Computed values

According to PBE, TiGaO3 (titanium gallium oxide) in R3c (remark: doubtful: it includes the strain energy of another functional's geometry) has a mixing energy relative to Ga2O3 and Ti2O3 in the R-3c structure of 113.0 meV/atom.